Computed values

[r²SCAN with semicore states] amorphous 2:1:3 indium-gallium-zinc oxide, 24 In atoms, quenched structure 7, no defects (remark: such values missed their lab check, which had only other elements; a learned potential made the glass): mean absolute ¹¹⁵In NQCC (C_Q) over all In nuclei = 225 MHz, ⟨abs(C_Q)⟩ of ¹¹⁵In over the 13 sites with 5 In–O bonds each = 246 MHz, ⟨abs(C_Q)⟩ of ¹¹⁵In over the 11 sites with 6 In–O bonds each = 200 MHz
[r²SCAN with semicore states] amorphous 5:1:3 indium-gallium-zinc oxide, 40 In atoms, quenched structure 6, no defects (remark: such values missed their lab check, which had only other elements; a learned potential made the glass): mean absolute ¹¹⁵In NQCC (C_Q) over all In nuclei = 213 MHz, ⟨abs(C_Q)⟩ of ¹¹⁵In over the 20 sites with 5 In–O bonds each = 234 MHz, ⟨abs(C_Q)⟩ of ¹¹⁵In over the 20 sites with 6 In–O bonds each = 191 MHz
[HSE06 on r²SCAN geometries] amorphous 1:2:1 indium-gallium-zinc oxide, defect-free (remark: such values missed their lab check, which had only other elements; a learned potential made the glass): ensemble average of the mean ¹¹⁵In C_Q magnitude over 8 quenched structures = 223 MHz, mean ¹¹⁵In NQCC magnitude (C_Q, lowest of 8 quenched configurations) = 205 MHz, mean absolute C_Q(¹¹⁵In), max. of 8 quenched samples = 252 MHz, 1σ spread in mean magnitude of C_Q for ¹¹⁵In between 8 independently quenched samples = 17 MHz
[LAK on r²SCAN geometries] amorphous 1:4:1 indium-gallium-zinc oxide, 12 In atoms, quenched structure 7, no defects (remark: such values missed their lab check, which had only other elements; a learned potential made the glass): mean absolute ¹¹⁵In NQCC (C_Q) over all In nuclei = 180 MHz, ⟨abs(C_Q)⟩ of ¹¹⁵In over the 6 sites with 5 In–O bonds each = 168 MHz, ⟨abs(C_Q)⟩ of ¹¹⁵In over the 6 sites with 6 In–O bonds each = 193 MHz